compound, symmetry, case, functional, mean outward shift of the defect site's first shell of neighbours [Å], largest shift of a host atom [Å]
intermetallic ZrZnInAl, Pmmm, "neutral antisite indium on the aluminum sublattice, 32-atom cell", DFT (r2SCAN), 0.043, 0.047